DFT results

clean RuAl(110) surface, surface Al atom (bonded to 6 Ru and 3 Al, and to 2 C and Cr of the adsorbate; 0.1 Å below the adsorbate-free surface's top heavy atom) beside reacted Cr(CO)6 (split into C5CrO5 (on Al and Ru) and CO (on Al and Ru)), at a coverage of 1.00/nm²; r2SCAN+rVV10 (remark: other products may be lower); bond length Al-Cr (to the adsorbate): 2.66 Å